{"formula": "In-Ga-Zn oxide (amorphous, 2:1:1 metal atomic ratio)", "case": "O atom (bonded to 3 In and 1 Zn; 3.46 Å from the defect) at an O vacancy (charge 0; the missing O was bonded to 1 In and 2 Ga; nearest metals In at 1.5 Å, Ga at 1.7 Å, Ga at 2.8 Å, Zn at 3.2 Å and Zn at 3.3 Å)", "xc": "r2SCAN meta-GGA", "remark": "such values missed their lab check; a learned potential made the glass", "nuclear quadrupole coupling constant C_Q of ¹⁷O [MHz]": 1.13, "quadrupolar asymmetry parameter ηQ": 0.38}
{"formula": "the reaction CH3NC(CH2)NCH2* → CH3NCCH2* + CH2N* on Si-terminated NiSi2(111)", "xc": "harmonic transition-state theory on optB88-vdW//rev-vdW-DF2", "remark": "the same calculation in rev-vdW-DF2 missed its lab check on barriers", "log10 of the forward rate constant in s⁻¹ at 200 °C": 4.2, "log10 of the forward rate constant in s⁻¹ at 300 °C": 6.0, "log10 of the forward rate constant in s⁻¹ at 400 °C": 7.2, "300 °C reverse rate constant per site at unit coverages, log10(k/s⁻¹)": 6.8}
{"formula": "reaction Ru(chd)(CO)3* → Ru(chd)(CO)2* + CO* on Ru/Si-terminated CsCl-type RuSi(110)", "case": "chd: 1,3-cyclohexadiene", "xc": "r2SCAN+rVV10//rev-vdW-DF2", "remark": "the same calculation in rev-vdW-DF2 missed its lab check; DFT didn't follow the whole path; the saddle is mainly another motion than the bond's breaking", "forward activation barrier from the adsorbed reactant [eV]": 0.11, "energy of the activated complex relative to the reactant in the gas phase [eV]": -0.65}
{"formula": "non-defect O atom near the interface of a-In3GaZn2O8 with an a-Al2O3 overlayer", "case": "3.2 Å into the amorphous Al2O3 from interface 1, total charge +1, reaction: O-H → H on another O, sought towards the channel's middle", "xc": "HISS + transition-state theory with a kT/h prefactor", "remark": "one path at one site in one model; an end point may not be fully relaxed; not checked against measurements", "base-10 logarithm of the zero-point-corrected forward rate in s⁻¹ at 125 °C": 8.3, "base-10 logarithm of the zero-point-corrected forward rate in s⁻¹ at 400 °C": 10.4}
{"formula": "H-terminated 4H-SiC(000-1) with bilayer steps", "case": "reaction SiHCl(g) + H* → SiH2Cl* (insertion in a surface bond) at a surface Si atom at a step's edge, 2.62 nm² slab cell", "xc": "rev-vdW-DF2//r2SCAN+rVV10", "remark": "not checked against measurements", "ΔE_ads before reaction (negative if bound) [eV]": -0.83, "reaction energy relative to the separated reactants [eV]": -1.92}
{"formula": "amorphous InGaZnO4", "case": "O atom (bonded to 2 In and 1 Zn; 3.34 Å from the defect) at an O vacancy (charge 0; the missing O was bonded to 2 In and 2 Zn; nearest metals In at 1.4 Å, Zn at 1.8 Å, In at 2.4 Å, Zn at 2.8 Å and In at 3.8 Å)", "xc": "LAK on r2SCAN geometries", "remark": "such values missed their lab check; a learned potential made the glass", "nuclear quadrupole coupling constant C_Q of ¹⁷O [MHz]": -2.16}
{"formula": "Ir 4-atom cluster supported on TiN(111) with a complete O layer occupying the next layer of N sites", "case": "lowest-energy structure found, unreacted with the surface", "xc": "DFT (PBEsol)", "remark": "the same calculation in r2SCAN+rVV10 missed its lab check; rests on an intact structure that is metastable against reacting with the surface; an idealized termination", "binding energy per atom relative to isolated adatoms (positive = bound) [eV]": 2.60, "E_(N−1) + E1 − EN (adsorbed clusters and isolated adatom) [eV]": 3.95, "reaction energy for dissociation into adsorbed fragments of 2 and 2 atoms [eV]": 4.45}
{"formula": "gas-phase reaction ReH(CO)5 → Re(CO)5 + H", "xc": "ωB97M(2)//PBE0-D3(BJ)", "remark": "not checked against measurements", "reaction enthalpy for bond cleavage at 298 K [kJ/mol]": 317.4}
{"formula": "In-Ga-Zn oxide (amorphous, 10:1:1 metal atomic ratio)", "case": "O atom (bonded to 3 In and 1 Zn; 3.05 Å from the defect) at an O vacancy holding one H (charge -1; as H on metal; the missing O was bonded to 3 In; nearest metals Ga at 1.6 Å, In at 2.1 Å, In at 2.1 Å, In at 2.2 Å and In at 3.9 Å)", "xc": "LAK on r2SCAN geometries", "remark": "such values missed their lab check; a learned potential made the glass; it may ionize in a larger cell; metals trap two of the electrons, and in HSE06 such forms are almost never as stable as charge +1", "nuclear quadrupole coupling constant C_Q of ¹⁷O [MHz]": 2.05}
{"formula": "boron at the Σ7 (321)[-111] symmetric tilt grain boundary in body-centered cubic molybdenum", "case": "areal solute density 1/0.93 nm⁻²", "xc": "r2SCAN meta-GGA", "remark": "only its sign was checked against measurements", "Rice-Wang embrittlement energy per solute atom, signed negative for embrittlers and positive for cohesion enhancers, solute not redistributed after cleavage [eV]": 0.75, "ΔW_sep (solute at its as-cleaved surface site) [J/m^2]": 0.13}
{"formula": "H3PO4-assisted hydrolysis of the Si–N bond of Si(OH)2-NH in the Si(OH)2NH(SiH2NH)2 ring (a silicon nitride cluster model) in aqueous solution", "case": "extra explicit waters: 3, etchant: 1 M, mechanism: associative", "xc": "ωB97M-V/C-PCM//B3LYP-D4", "remark": "this method missed its lab check", "ΔGRC relative to isolated reactants (T = 25 °C) [kJ/mol]": 11.1, "Gibbs free energy of the first transition state (Si-O bond formation) relative to the separated reactants at 25 °C [kJ/mol]": 49.5, "ΔG for forming the first intermediate, an adduct, from the separate reactants at 25 °C [kJ/mol]": 29.4, "relative Gibbs energy of the adduct INT2 (25 °C, separated reactants as zero) [kJ/mol]": 21.0, "Gibbs free energy change at 25 °C from the isolated reactants to the third transition state (transfer of hydrogen) [kJ/mol]": 39.8, "Int3 adduct free energy vs. free reactants (25 °C) [kJ/mol]": 26.9}
{"formula": "a Si dangling bond (backed by three Si) near the interface of HfO2 on Si(001)", "case": "0.7 Å into the Si from interface 2, the lower (001) face of Si against HfO2, total charge 0, reaction: Si• + H2O → Si-OH + H", "xc": "r2SCAN meta-GGA", "remark": "one path at one site in one model; the released atom ends up bonded, not free; an end point may not be fully relaxed; the path dips below its end; not checked against measurements", "final-state energy relative to the isolated neutral dangling bond and gas-phase H2O [eV]": -1.18}
{"formula": "silicon (001) (clean, 2x1 reconstruction)", "case": "band of the umbrella of GeH3 bonded to Ge (one mode per cell) at the reacting site after the step GeH4(g) → GeH3* + H* (at neighbouring atoms of two dimers in one row (bare Ge and bare Ge)), lateral cell size 2.4 nm²", "xc": "DFT (PBEsol)", "remark": "not checked against measurements; the product may have lower forms", "absolute IR intensity A per cell (E-field perpendicular to the surface) [km/mol]": 110}
{"formula": "P substituting for Co at the Σ5 (310)[001] symmetric tilt grain boundary in fluorite CoSi2", "case": "with 1.12 solute atoms per square nanometre", "xc": "RPBE", "remark": "not checked against measurements; a lower structure may exist", "ΔE_seg, most stable site, referenced to the like site in bulk CoSi2 (negative for binding) [eV]": -0.48}
{"formula": "amorphous Si46N32C26H28 (SiCN:H, [H] = 21 at.%)", "case": "reaction Si-C + NH3 → Si-NH2 + H-C of one molecule with one Si-C bond, at one 1.96 Å Si–C bond selected for a low transition-state energy, attacked Si coordinated by 1 H and 3 C, leaving C by 4 Si at 87°, 99° and 117° to that bond", "xc": "rev-vdW-DF2 on r2SCAN+rVV10 geometries", "remark": "barely checked against measurements; the glass is a bond-switching model; other bonds change too; this glass's gap and easiest reactions may be those of defects; probably about 0.2 eV too low, to judge by coupled cluster on molecules; the highest of 2 saddles", "relative TS energy ΔETS (w.r.t. the gas-phase reactant and guest-free glass) [eV]": 0.42, "energy barrier relative to the most stable pre-reaction complex at the bond [eV]": 0.68}
{"formula": "PbAl5Ba5", "sg": "P-6m2, No. 187", "case": "structure optimized with r2SCAN", "xc": "HSE06 + Boltzmann transport with a constant relaxation time", "remark": "the same calculation in r2SCAN missed its lab check on Hall coefficients for a constant mean free path", "low-field Hall coefficient R0 for H ∥ a at T = 295 K [×10⁻¹⁰ m³/C]": 9.48, "ordinary weak-field Hall coefficient at 295 K with the field along the c axis (negative for electron-like carriers) [×10⁻¹⁰ m³/C]": -13.9, "ordinary Hall effect (OHE) coefficient averaged over orientations at 295 K (weak field, negative for electrons) [×10⁻¹⁰ m³/C]": 1.69}